[r2SCAN] Cu2Al (P-62m): average volume per atom = 12.5 A^3/atom
[r2SCAN] double perovskite Ba2ZnMoO6: formation enthalpy = -2.59 eV per atom
[PBEsol] RbBe2Sb2 (I4/mmm): ρph(300 K) along the most conductive axis = 22.87 μΩ cm, ratio of the resistivity along the least conductive direction to that along the most conductive = 235.09, phonon contribution to the electrical resistivity at 77 K (Ziman formula) = 6.81 μΩ cm, temperature coefficient of the phonon-limited resistivity at 300 K = 0.37 % per K, τ_Drude(300 K) = 7.1 fs, unscreened plasma energy ħω_p calculated with the PBEsol functional = 4.48 eV
[r2SCAN+rVV10] CsTaSeF4 (Ama2): formation enthalpy = -2.90 eV per atom